Calculated properties

| formula | space group | case | method | remark | result | experiment |
|---|---|---|---|---|---|---|
| Co1 Hf1 Pt1 Si2 | I-4m2, tetragonal | - | DFT-r2SCAN | - | density of states at the Fermi level 0.506 states/eV per atom | - |
| Ca1 Hg2 P2 | I4/mmm, tetragonal | lattice fixed to that of CaHg2As2 | DFT (LDA) | doubtful: it relaxed to a cell whose proportions differ from the given one's by over 8% | density of states within about 0.2 eV of the Fermi level 0.472 states/eV per atom | - |
| Ca1 O2 Zn1 | P-6m2, hexagonal | - | MACE-MPA-0 (machine-learned potential) | - | volume 14.3 Å³ per atom | - |
| HfTaMoC3 | P-3m1 | P-3m1 order with 0% unlike pairs | PBEsol+SOC | - | density of states within about 0.4 eV of the Fermi level 0.360 states/eV per atom | - |
| Ba2HgFeS4 | P4/mmm | - | DFT-PBE | doubtful: it includes the strain energy of another functional's geometry | formation energy -1.07 eV per atom | - |
| Ag4 Li2 Ni1 Pt1 | R-3m, rhombohedral | - | PW91 | doubtful: it includes the strain energy of another functional's geometry | formation energy -0.11 eV per atom | - |
| CdMnO2 | R-3m | +0.75% biaxial strain in the (0001) plane | revPBE | not the ground state | largest spin moment on one atom 4.378 μB | - |
| As3 Nb4 P1 | C2, monoclinic | -0.8% biaxial strain parallel to (010) | DFT-PBEsol | - | volume 16.6 Å³ per atom | - |
| Al1 Sb1 Se1 Te2 | - | freestanding sheet | DFT-PBEsol | doubtful | ionization energy 4.50 eV | - |
| S3 Sb2 | C2/m, monoclinic | - | r2SCAN+D3(BJ) | - | density 4.420 g/cm³; mean distance to the nearest neighbour 2.480 Å; lattice constant a 14.37 Å; lattice constant b 3.790 Å; lattice constant c 9.462 Å; β of the conventional cell 97.76 ° | S3 Sb2 (orthorhombic, Pnma): density = 4.61 g/cm³ (single crystal, 293 K) |
| K3 Rb1 Se1 Te4 | Imm2, orthorhombic | - | DFT-PBE | - | longest distance from Rb to its first shell of neighbours 3.764 Å | - |
| Ga1 Te1 | - | freestanding sheet | DFT-HSE06 | - | theoretical band gap 2.28 eV | - |
| CoPd | Pm-3m | - | DFT-PBE | - | density 10.14 g/cm³; mean distance to the nearest neighbour 2.601 Å; lattice constant a 3.003 Å; shortest distance from Pd to another atom 2.601 Å | - |
| Mn1 O6 Pr2 Ti1 | Fm-3m, cubic | - | DFT-r2SCAN | not the ground state | density of states at the Fermi level 1.922 states/eV per atom; spin polarisation near the Fermi level 76.59 %; largest spin moment on one atom 2.236 μB | - |
| Bi1 Co1 Zr1 | F-43m, cubic | +4.5% biaxial strain parallel to (110) | DFT (LDA) | doubtful | electron effective mass 1.52 electron masses | - |
| zinc-blende BeO | - | - | r2SCAN+D4 | - | theoretical smallest direct gap 8.576 eV | BeO (P63mc): band gap = 10.6 eV |